Computed values

Formula; Symmetry; Case; Theory; Remark; Result
NbNiZn₂; I4/mmm; -; r²SCAN; -; "spin-wave stiffness coefficient 555 meV Å²; exchange stiffness A 2.7 pJ/m"
HfMoMn₄; F-43m; -; r²SCAN; -; Weiss constant θ -2130 K
BiMn2O2(PO4); Pnma; at 300 K; r2SCAN+U; -; "4ph percentage of the scattering rate of heat-carrying modes 13; coherence contribution to lattice thermal conductivity in percent 25"
Mn2Ga2S5; P-3m1; -; r2SCAN+rVV10; -; vibrational free energy F_vib at T = 298 K -6 meV per atom
CdZn3O4; Pmn21; interstitial Zn, in the growth that favours it most; r2SCAN with HSE06 band edges; further charges may be stable; defect formation enthalpy with the Fermi energy at midgap 0.39 eV
Mg₆GeO₈; Fm-3m; substitutional lithium impurity at the magnesium site; DD-RSH-CAM; further charges may be stable; "ε(+/0) − Ev 1.84 eV; Ec − ε(+/0) 6.43 eV"
WFe₁₄Al; P4/mmm; -; r2SCAN with spin–orbit coupling; -; "orbital contribution to the W magnetic moment with spins oriented along the c axis 0.031 μ_B; W orbital moment for magnetization along the a axis 0.041 μ_B"
Ce₂CdO₂Se₂; P4₂/nmc; -; r²SCAN; -; cerium 4f band centre (filled states only, valence band top at zero) -0.60 eV
scheelite-type DyNbO₄; -; substitutional tungsten impurity at the niobium site, in the growth that favours it most; r2SCAN with HSE06 band edges; -; defect formation enthalpy with the Fermi energy at midgap -0.95 eV
MgCoFeO₄; P4₁22; -; r2SCAN+U; -; mn* parallel to the (001) plane 11 m₀
Ti₂FeCoPt₂Al₂; P-4m2; -; r2SCAN with spin–orbit coupling; -; "orbital contribution to the Fe magnetic moment with spins oriented along the c axis 0.012 μ_B; orbital contribution to the Co magnetic moment with spins oriented along the c axis 0.031 μ_B; Fe orbital moment for magnetization along the a axis 0.015 μ_B; Co orbital moment for magnetization along the a axis 0.035 μ_B"
Ba₂MnPt₄Sn₃; P-4m2; -; r²SCAN; -; quadrupole asymmetry parameter for barium 0.17